Calculated properties

## B2 HfCo (space group Pm-3m)
DFT-PBEsol results
remark: not the ground state; doubtful
magnetic moment per atom: 0.33 Bohr magnetons per atom

## Pb2TiRuO6 (lead titanium ruthenium oxide) (space group Fm-3m)
hybrid DFT (HSE06) results
magnetic moment per atom: 0.20 Bohr magnetons per atom